compound; space group; system; theory; remark; defect formation energy [eV]
Zn2PBr; I-42d; H(i)^0 defect, 32-atom supercell, elemental reference states; LDA; doubtful: it includes the strain energy of another functional's geometry; 1.45
Nb4VC2N3; P3m1; v(N)^0 defect (site 3 of 3), 40-atom supercell, elemental reference states; HSE06; doubtful: it includes the strain energy of another functional's geometry; 3.27
IrRh4Al5; P4/mmm; V(Al)^0 defect (site 3 of 3), 40-atom supercell, elemental reference states; BEEF-vdW; doubtful: it includes the strain energy of another functional's geometry; 1.95
Zr2MoCu; Fm-3m; V(Mo)^0 defect, 32-atom supercell, elemental reference states; vdW-DF3-opt2; doubtful: it includes the strain energy of another functional's geometry; 0.82
NaBaScSi2O7; P2_1/m; V(O)^0 defect (site 3 of 5), 24-atom supercell, elemental reference states; r2SCAN; -; 6.18
BaZnGa; P63/mmc; neutral Zn-on-Ga antisite, 24-atom cell, from the pure elements; PET-OMAD-S (machine-learned potential); -; 0.41
Ga2TeSe; P-6m2; neutral Se vacancy, 32-atom cell, from the pure elements; r²SCAN+D4; doubtful: it includes the strain energy of another functional's geometry; 3.34
Li3SrNb4O12; Im-3; neutral O vacancy, 40-atom cell, from the pure elements; r²SCAN+rVV10; -; 6.67
ordered In0.25Ga0.75P0.5Sb0.5; P-4m2; V(P)^0 defect, 32-atom supercell, elemental reference states; PET-OMat-S (machine-learned potential); doubtful; 2.35
MgZn6Se7; R3m; V(Zn)^0 defect (site 3 of 6), 42-atom supercell, elemental reference states; PBEsol; -; 3.39
ordered GaTe0.375Se0.125S0.5; P1; Te(i)^0 defect, 32-atom supercell, elemental reference states; PET-OMat-S+D3(BJ) (machine-learned potential); -; 1.92
Ba2CaTaO6; C2/m; Ba(i)^0 defect, 30-atom supercell, elemental reference states; r²SCAN+SOC; doubtful: it includes the strain energy of another functional's geometry; 0.80
BaAgIn6; P4/mmm; neutral Ba vacancy, 32-atom cell, from the pure elements; PBEsol; doubtful; 3.10
Mg2La3Al7; R-3m; neutral La vacancy (20-fold site), 48-atom cell, from the pure elements; r2SCAN; -; 2.22
Rb2Pt3S4; Fmmm; V(Pt)^0 defect (site 2 of 2), 36-atom supercell, elemental reference states; HSE06; doubtful: it includes the strain energy of another functional's geometry; 2.85
CuIn; P6_3/mmc; Cu(In)^0 defect, in the copper-rich limit, using a cell of 24 atoms; HSE06; doubtful: it includes the strain energy of another functional's geometry; 0.29